First-principles data

Q: What does PET-OMAD-S+D3(BJ) (machine-learned potential) give for Mg<sub>3</sub>SSe<sub>2</sub> (space group P3m1)?
A: The average volume per atom is 24.1 A^3/atom.

Task: estimate the PBEsol result for W2MoSiC4 (space group P3m1) (-1% biaxial strain in the (0001) plane).
Answer: average volume per atom 11.8 A^3/atom